B_Si–H complex near the SiO2/Si(001) interface (model 3), at a depth of 7.7 Å in the Si from interface 1 | HSE06 hybrid DFT (remark: one site in one model; one charge is only metastable; this method missed its lab check) | defect level (0/-1) above E_V of silicon: 1.27 eV